According to GGA-PBEsol, a (100)-oriented surface of Nb4WGe3 [I4/mcm] (10.0 Å thin film) has a surface energy of 2.63 J/m². At the GGA-PBEsol level, La4NiPdN4 [Cmmm] shows an energy of formation of -1.25 eV per atom. According to HSE06+D3(BJ), Br replacing Se (site 1 of 4) in In7GaSe4S4 [P1] (1 of 8 replaced) (remark: doubtful) has a calculated widest gap near the Fermi level of 0.945 eV, a net spin moment of the cell of 0.000 μB and a largest spin moment on one atom of 0.000 μB. According to r²SCAN, V2Ru3 [I4/mmm] has a lattice constant a of 2.984 Å and a lattice constant c of 15.25 Å. At the HISS level, a (11-20)-oriented surface of PtAu3 [P-6m2] (7.0 Å thin film) shows a work function of 5.11 eV. At the GGA-PBEsol level, Ti2Mo8Ge3Si3 [P1] (remark: doubtful: it relaxed to a cell whose proportions differ from the given one's by over 8%) shows a density of states within about 0.4 eV of the Fermi level of 0.587 states/eV per atom. According to LDA+U, a (010)-oriented surface of NaMn3O6 [C2/m] (12.6 Å thin film) has a largest spin moment on one atom of 3.909 μB. At the PET-OMAD-S (machine-learned potential) level, the (010) surface of ScInGa2N4 [C2/m] (6.3 Å film) shows a surface energy of 1.72 J/m². At the r2SCAN+SOC level, a (100)-oriented surface of Pt5Sn [C2/m] (16.7 Å thin film) shows a work function of 5.08 eV. At the SG4 level, a (010)-oriented surface of SrLaCuSe3 [P2_1/m] (6.2 Å thin film) (remark: doubtful: it includes the strain energy of another functional's geometry) shows a surface energy of 0.75 J/m². According to PBEsol+D3(BJ), RbLiZnO2 [I-4m2] (remark: doubtful: it includes the strain energy of another functional's geometry) has an energy of formation of -1.65 eV per atom. According to PET-MAD-S 1.6 (machine-learned potential), Ba4MgIn [P4/mmm] has a volume of 48.4 Å³ per atom. According to PET-MAD-S 1.6+D3(BJ) (machine-learned potential), the neutral Te vacancy (site 3 of 4) in ordered Cd0.25Hg0.75Te [R3m] (32 atoms per supercell, pure elements as reference) has a defect formation energy of 2.00 eV. According to HSE06, a (001)-oriented surface of Ag2Al [C2/c] (11.5 Å thin film) has a density of states within about 0.2 eV of the Fermi level of 0.250 states/eV per atom. According to vdW-DF-cx, Hf3ZrC2N2 [R3m] has a density of states within about 0.2 eV of the Fermi level of 0.232 states/eV per atom. At the PET-OMat-S (machine-learned potential) level, a neutral N vacancy (next to 4 Ga) in InGa2N2As [P3m1] (48-atom cell, from the pure elements) shows a defect formation energy of 1.27 eV. At the BLYP level, Y2AgSe [Cmcm] shows a density of states within about 0.2 eV of the Fermi level of 0.591 states/eV per atom. At the HSE06 level, a neutral Pd-on-Mg antisite in Mg2Sc3Pd3 [P6_3/mcm] (32 atoms per supercell, pure elements as reference) (remark: doubtful: it includes the strain energy of another functional's geometry) shows a defect formation energy of -0.70 eV. According to GGA-PBEsol, Cu4MnSe4 [I-42m] has a density of states within about 0.4 eV of the Fermi level of 0.403 states/eV per atom, a spin polarisation near the Fermi level of 67.54 % and a largest spin moment on one atom of 3.224 μB. According to r²SCAN, a neutral Zn-on-Au antisite in Nb4AuZnC2 [P-6m2] (supercell of 32 atoms) has a mean outward shift of the defect site's first shell of neighbours of -0.004 Å and a largest shift of a host atom of 0.023 Å. According to AM05, the neutral La vacancy in La2ZnVO6 [R-3] (30 atoms per supercell, pure elements as reference) (remark: doubtful: it includes the strain energy of another functional's geometry) has a defect formation energy of 5.98 eV. At the r²SCAN level, a neutral Pb-on-S antisite (site 2 of 3) in Pb5CdS6 [P-3m1] (supercell of 36 atoms) shows a mean outward shift of the defect site's first shell of neighbours of 0.133 Å and a largest shift of a host atom of 0.134 Å. At the BLYP level, the (100) surface of Ni3Fe [P4/nmm] (4.9 Å film) (remark: doubtful: it includes the strain energy of another functional's geometry) shows a surface energy of 2.02 J/m². According to SCAN, a neutral Ag vacancy in Au3Ag [P63/mmc] (24-atom cell, Ag-rich) (remark: doubtful: it includes the strain energy of another functional's geometry) has a defect formation energy of 0.91 eV.